HgCdGeO4 (Cmcm) by r²SCAN → asymmetry parameter η of the Ge EFG tensor 0.29